Simulation summary

Q: What does RPBE against the same mixture relaxed again give for BaSc6In7Te14 (No. 148) (compare: mixture)?
A: The RPBE formation energy with respect to the mixture of competing phases is 21 meV atom⁻¹.

Q: What does r2SCAN give for AgZn2GaTe4 (I-42m)?
A: The volume per atom is 29.6 A^3/atom.

Task: estimate the r2SCAN+rVV10 result for LaTh3C4 (No. 221).
Answer: volume per atom 19.1 A^3/atom

Q: What does HSE06 give for CaY12Zr2MoO24 (No. 2)?
A: The theoretical band gap is 1.47 eV.

Q: What does r2SCAN give for TbBeP (P63/mmc)?
A: The theoretical density is 6.90 g cm⁻³, the decomposition energy ΔE_d (compound minus competing phases) is 126 meV atom⁻¹ and the D(E_F) is 0.19 per eV per atom.

Task: estimate the HSE06 result for BaAlAsO (No. 63).
Answer: theoretical band gap 0.73 eV

Q: What does r2SCAN give for Ti2InN (No. 166)?
A: The theoretical density is 6.47 g cm⁻³, the decomposition energy ΔE_d (compound minus competing phases) is 31 meV atom⁻¹, the cohesive energy E_c is 5.32 eV/atom and the D(E_F) is 0.54 per eV per atom.
In the lab, Ti2InN (hexagonal, P63/mmc) shows a density of 6.54 g/cm³ (X-ray density).

Task: estimate the r2SCAN result for CaLa2Cu2Be4 (No. 65).
Answer: theoretical band gap 0.00 eV